First-principles data

At the r2SCAN meta-GGA level, an In atom (neighbours O at 2.12, 2.14, 2.15 and 2.37 Å; nearest metal Zn at 3.15 Å; 3.22 Å from the defect) with the most spin in its sphere at an O vacancy holding one H (charge 0; as H on metal; the missing O was bonded to 1 In, 1 Ga and 1 Zn; nearest metals Zn at 1.8 Å, In at 2.4 Å, Ga at 2.8 Å, In at 3.2 Å and Zn at 3.4 Å) in reduced-density amorphous InGaZnO4 (ρ = 5.53 g cm⁻³) (remark: a learned potential made the glass; it may ionize in a larger cell; this form is never the stable one in HSE06) shows a net s spin on the atom (in its PAW sphere) of 0.175 electrons, a net p spin on the atom (in its PAW sphere) of 0.076 electrons and a net d spin on the atom (in its PAW sphere) of 0.002 electrons.